At the r2SCAN+rVV10 level, rs-GaN with 25 cation% Mg and 25 cation% Sn (zero stress, one Ga24Mg12Sn12N48 special quasirandom structure (SQS)) shows a volume per cation site of 20.52 Å³.

According to r2SCAN+rVV10, zb-Al0.75Sc0.25N:Ca,Hf with Ca on 4.17% and Hf on 4.17% of cation sites (zero stress, one Al32Sc12Hf2Ca2N48 special quasirandom structure (SQS)) has a volume per cation site of 23.52 Å³.

According to r2SCAN+rVV10, layered h-Al0.67Sc0.33N (constrained flat) doped with 8.33 cat.% Hf and with C on 8.33% of the anion sites (zero stress, one Al28Sc16Hf4C4N44 special quasirandom structure (SQS)) has a volume per cation site of 22.82 Å³ and a c/a ratio of 1.263.

At the r2SCAN+rVV10 level, polar orthorhombic (Pca21) ZrO2 with Sr on 6.25% of the cation sites and Ta on 12.5% of the cation sites (stress-free, one quasi-random Zr26Ta4Sr2O64 cell, uniform polarization reversal with oxygen crossing the cation planes, through Pbcm) shows a volume per cation site (at the transition state) of 33.45 Å³ and a theoretical band gap (at the transition state) of 3.6 eV.

At the r2SCAN+rVV10 level, zb-GaN:Mg,W with Mg on 25% and W on 8.33% of cation sites (zero stress, one Ga32Mg12W4N48 special quasirandom structure (SQS)) shows a volume per cation site of 23.81 Å³.

At the r2SCAN+rVV10 level, hexagonal wurtzite AlN with 8.33% anion-site P doping (stress: 0, cell: Al48P4N44, polarization reversal path: lowest found without constraints, formula units switched: 48) shows a volume per cation site (at the transition state) of 22.38 Å³, a c/a ratio (at the transition state) of 1.610 and a theoretical band gap (at the transition state) of 3.5 eV.

According to r2SCAN+rVV10, Pca2₁ Hf0.5Zr0.5O2 with 3.12% Be on cation sites, compensated by vacancies on 1.56% of O sites ((111) epitaxial film, biaxial strain of +2%, alloy modelled by one Zr16Hf15BeO63 SQS, spatially uniform switching where the spacer layers turn polar and the polar layers turn into spacers) (remark: another path to the same state is lower) has a volume per cation site (at the transition state) of 35.47 Å³ and a theoretical band gap (at the transition state) of 4.4 eV.

According to r2SCAN+rVV10, polar orthorhombic (Pca21) HfO2 with Mg on 6.25% of the cation sites and compensating vacancies on 3.12% of the O sites ((111) film at +2% biaxial strain, one quasi-random Hf30Mg2O62 cell, uniform polarization reversal with oxygen crossing the cation planes, through Pbcm) has a volume per cation site (at the transition state) of 33.40 Å³ and a theoretical band gap (at the transition state) of 3.7 eV.

According to r2SCAN+rVV10, h-BN-like GaN with 8.33% In substitution on the cation sublattice, layers constrained to be planar (wz (0001) in-plane lattice, ε∥ = -2%, 1 SQS, Ga44In4N48) has a volume per cation site of 23.88 Å³, a c/a ratio of 1.777 and a mean in-plane stress (positive if tensile) of -19.9 GPa.

At the r2SCAN+rVV10 level, Lu:ZrO2 in the antipolar Pbca phase, 6.25 cation% Lu, with compensating V_O on 1.56% of O sites (εxx = εyy = 0% referred to the polar phase's (111) plane, this phase's own lowest-energy orientation, one SQS realization, Zr30Lu2O63) shows a volume per cation site of 33.97 Å³ and a mean in-plane stress (positive if tensile) of 0.6 GPa.

According to r2SCAN+rVV10, rs-GaN with 4.17 cation% Li and 8.33 cation% Hf (zero stress, one Ga42Hf4Li2N48 special quasirandom structure (SQS)) has a volume per cation site of 19.23 Å³.

At the r2SCAN+rVV10 level, (Si, C)-codoped zb-Al0.67Sc0.33N (Si on 4.17% of cation sites, C on 4.17% of anion sites) (zero stress, one Al30Sc16Si2C2N46 special quasirandom structure (SQS)) shows a volume per cation site of 23.24 Å³.

According to r2SCAN+rVV10, Sc-doped zinc-blende ZnO (12.5% of cation sites) with 6.25% compensating cation vacancies (zero stress, one Zn39Sc6O48 special quasirandom structure (SQS)) has a volume per cation site of 23.28 Å³.

According to r2SCAN+rVV10, Pca2₁ ZrO2 with 12.5% Sc on cation sites, compensated by vacancies on 3.12% of O sites ((001) film, εxx = εyy = -2%, single SQS cell (Zr28Sc4O62), lowest unconstrained switching pathway found, 32 f.u. switched) (remark: the polar phase is strongly distorted) has a volume per cation site (at the transition state) of 32.79 Å³ and a theoretical band gap (at the transition state) of 4.2 eV.

According to r2SCAN+rVV10, polar orthorhombic (Pca21) ZrO2 with N on 3.12% of the anion sites and Cl on 3.12% of the anion sites (stress-free, Zr32O60N2Cl2 cell) has a volume per cation site of 34.56 Å³ and a mean polar displacement of the anions from their fluorite sites of 0.302 Å.

According to r2SCAN+rVV10, Pca2₁ ZrO2 with Ge on 6.25% and Sn on 6.25% of the cation sites (zero stress, one Zr28Ge2Sn2O64 special quasirandom structure (SQS)) has a volume per cation site of 33.96 Å³ and a mean polar displacement of the anions from their fluorite sites of 0.204 Å.